{"formula": "I4/mcm CoSn2(110) on F-43m BN(110)", "xc": "r2SCAN+rVV10", "remark": "this method failed a lab check: work of separation", "work per unit area to separate the interface into two free surfaces [J/m2]": 0.519}
{"formula": "NiAl(110) [Pm-3m]/Ag3AsSe3(11-20) [R3c] interface", "xc": "r2SCAN+rVV10", "remark": "this method failed a lab check: work of separation", "work per unit area to separate the interface into two free surfaces [J/m2]": 1.42}
{"formula": "V3Si(110) [Pm-3n]/Cu(111) [Fm-3m] interface, fit 2", "xc": "r2SCAN+rVV10", "work per unit area to separate the interface into two free surfaces [J/m2]": 3.85, "d_min (film–substrate) [Å]": 2.43, "work function difference (V3Si minus Cu) [eV]": -1.07}
{"formula": "CdF2(111) [Fm-3m]/MoSe2(0001) [P63/mmc] interface", "xc": "r2SCAN+rVV10", "work per unit area to separate the interface into two free surfaces [J/m2]": 0.345, "d_min (film–substrate) [Å]": 2.95, "dipole potential step across the interface [eV]": 0.400}
{"formula": "P-3m1 La2O2Se(0001) on Cmcm Ta3N5(001), fit 2", "xc": "r2SCAN+rVV10", "work per unit area to separate the interface into two free surfaces [J/m2]": 1.63, "d_min (film–substrate) [Å]": 2.03, "dipole potential step across the interface [eV]": -0.573}
{"formula": "P6/mmm BaAg5(0001) on C2/m CuAl(001)", "xc": "r2SCAN+rVV10", "work per unit area to separate the interface into two free surfaces [J/m2]": 2.13, "d_min (film–substrate) [Å]": 2.45, "work function difference (BaAg5 minus CuAl) [eV]": -0.410}
{"formula": "Ag(111) [Fm-3m]/IrF3(0001) [R-3c] interface", "xc": "r2SCAN+rVV10", "remark": "this method failed a lab check: work of separation", "work per unit area to separate the interface into two free surfaces [J/m2]": 1.56}
{"formula": "V3Sn(110) [Pm-3n]/W(110) [Im-3m] interface, fit 2", "xc": "r2SCAN+rVV10", "work per unit area to separate the interface into two free surfaces [J/m2]": 6.01, "d_min (film–substrate) [Å]": 2.51, "work function difference (V3Sn minus W) [eV]": -1.17}
{"formula": "Al(110) [Fm-3m]/Nb2Se9(010) [P-1] interface, fit 3", "xc": "r2SCAN+rVV10", "remark": "this method failed a lab check: work of separation", "work per unit area to separate the interface into two free surfaces [J/m2]": 1.06}
{"formula": "Cmcm ZrSi2(010) on F-43m InAs(110)", "xc": "r2SCAN+rVV10", "remark": "this method failed a lab check: work of separation", "work per unit area to separate the interface into two free surfaces [J/m2]": 1.86}
{"formula": "Cmcm CaAg(001) on P21/c LaTaO4(100)", "xc": "r2SCAN+rVV10", "remark": "this method failed a lab check: work of separation", "work per unit area to separate the interface into two free surfaces [J/m2]": 1.26}
{"formula": "MoO3(100) [Pnma]/AlNbO4(001) [C2/m] interface", "xc": "r2SCAN+rVV10", "work per unit area to separate the interface into two free surfaces [J/m2]": 0.332, "d_min (film–substrate) [Å]": 2.21, "dipole potential step across the interface [eV]": -0.389}
{"formula": "Zr3O(0001) [R-3c]/LaRu2(111) [Fd-3m] interface", "xc": "r2SCAN+rVV10", "work per unit area to separate the interface into two free surfaces [J/m2]": 2.96, "d_min (film–substrate) [Å]": 2.50, "work function difference (Zr3O minus LaRu2) [eV]": 1.65}
{"formula": "GdAlO3(110) [Pnma]/K2Se(111) [Fm-3m] interface", "xc": "r2SCAN+rVV10", "work per unit area to separate the interface into two free surfaces [J/m2]": 0.898, "d_min (film–substrate) [Å]": 2.67, "dipole potential step across the interface [eV]": 0.870}
{"formula": "TiW(100) [Fd-3m] [bcc (100)]/HfSiO4(110) [I41/amd] interface, fit 2", "xc": "r2SCAN+rVV10", "remark": "this method failed a lab check: work of separation", "work per unit area to separate the interface into two free surfaces [J/m2]": 1.60}
{"formula": "P63/m Si3N4(11-20) on F-43m CuI(110)", "xc": "r2SCAN+rVV10", "work per unit area to separate the interface into two free surfaces [J/m2]": 0.927, "d_min (film–substrate) [Å]": 1.92, "dipole potential step across the interface [eV]": 2.61}
{"formula": "P-3m1 HfS2(0001) on P42/nmc ZrO2(101)", "xc": "r2SCAN+rVV10", "work per unit area to separate the interface into two free surfaces [J/m2]": 0.440, "d_min (film–substrate) [Å]": 3.12, "dipole potential step across the interface [eV]": -0.627}
{"formula": "Na2HgO2(110) [I4/mmm]/AgInS2(110) [I-42d] interface", "xc": "r2SCAN+rVV10", "work per unit area to separate the interface into two free surfaces [J/m2]": 0.587, "d_min (film–substrate) [Å]": 2.13, "dipole potential step across the interface [eV]": -1.96}
{"formula": "Cu2SnTe3(010) [Imm2]/PrMg(100) [Pm-3m] interface", "xc": "r2SCAN+rVV10", "work per unit area to separate the interface into two free surfaces [J/m2]": 2.38, "d_min (film–substrate) [Å]": 2.65, "work function difference (Cu2SnTe3 minus PrMg) [eV]": 1.99}
{"formula": "Nb4AlC3(0001) [P63/mmc]/AlGaAs2(100) [P-4m2] [zincblende (110)] interface", "xc": "r2SCAN+rVV10", "remark": "this method failed a lab check: work of separation", "work per unit area to separate the interface into two free surfaces [J/m2]": 2.84}
{"formula": "Pb(111) on ZrO2(001) (tetragonal zirconia structure)", "xc": "r2SCAN+rVV10", "remark": "this method failed a lab check: a work of adhesion's change between two substrates", "reversible work per unit area to separate the interface into two free surfaces [J/m2]": 0.370, "work of adhesion (limited to the metal's work of cohesion) [J/m2]": 0.373, "wetting angle [degrees]": 101}
{"formula": "P-421m AgYTe2(001) on Ia-3 Lu2O3(100)", "xc": "r2SCAN+rVV10", "work per unit area to separate the interface into two free surfaces [J/m2]": 1.60, "d_min (film–substrate) [Å]": 2.10, "dipole potential step across the interface [eV]": 0.553}
{"formula": "Ba2MgWO6(111) [Fm-3m]/MoSe2(0001) [P63/mmc] interface", "xc": "r2SCAN+rVV10", "work per unit area to separate the interface into two free surfaces [J/m2]": 0.457, "d_min (film–substrate) [Å]": 3.04, "dipole potential step across the interface [eV]": -0.326}
{"formula": "HfO2(010) [Pbca]/Bi2Te2S(0001) [R-3m] interface", "xc": "r2SCAN+rVV10", "work per unit area to separate the interface into two free surfaces [J/m2]": 0.375, "d_min (film–substrate) [Å]": 2.93, "dipole potential step across the interface [eV]": 0.608}
{"formula": "AgAuF4(100) [I4/mcm]/TiO2(112) [I41/amd] interface", "xc": "r2SCAN+rVV10", "work per unit area to separate the interface into two free surfaces [J/m2]": 0.614, "d_min (film–substrate) [Å]": 2.09, "dipole potential step across the interface [eV]": -0.817}
{"formula": "ZrCl2(0001) [R3m]/CsPbBr3(110) [Pm-3m] interface", "xc": "r2SCAN+rVV10", "work per unit area to separate the interface into two free surfaces [J/m2]": 0.142, "d_min (film–substrate) [Å]": 3.43, "dipole potential step across the interface [eV]": -0.0388}
{"formula": "Im-3m K(110) on Fm-3m Al(110), fit 3", "xc": "r2SCAN+rVV10", "work per unit area to separate the interface into two free surfaces [J/m2]": 0.815, "d_min (film–substrate) [Å]": 3.40, "work function difference (K minus Al) [eV]": -1.82}
{"formula": "LaOCl(001) [P4/nmm]/Ba2BiSbO6(11-20) [R-3] interface, fit 3", "xc": "r2SCAN+rVV10", "work per unit area to separate the interface into two free surfaces [J/m2]": 0.545, "d_min (film–substrate) [Å]": 2.65, "dipole potential step across the interface [eV]": 0.973}
{"formula": "SrSn(001) [Cmcm]/CdS(110) [F-43m] interface", "xc": "r2SCAN+rVV10", "remark": "this method failed a lab check: work of separation", "work per unit area to separate the interface into two free surfaces [J/m2]": 1.06}
{"formula": "BaTiF6(11-20) [R-3m]/Al2O3(0001) [R-3c] interface", "xc": "r2SCAN+rVV10", "work per unit area to separate the interface into two free surfaces [J/m2]": 0.961, "d_min (film–substrate) [Å]": 1.77, "dipole potential step across the interface [eV]": 1.00}
{"formula": "Ca(111) [Fm-3m]/IrGe4(0001) [P3121] interface", "xc": "r2SCAN+rVV10", "work per unit area to separate the interface into two free surfaces [J/m2]": 2.32, "d_min (film–substrate) [Å]": 2.75, "work function difference (Ca minus IrGe4) [eV]": -1.61}
{"formula": "Pb(111)/tetragonal zirconia-structured HfO2(101) interface", "xc": "r2SCAN+rVV10", "remark": "this method failed a lab check: a work of adhesion's change between two substrates", "reversible work per unit area to separate the interface into two free surfaces [J/m2]": 0.440, "work of adhesion (limited to the metal's work of cohesion) [J/m2]": 0.441, "wetting angle [degrees]": 93.0}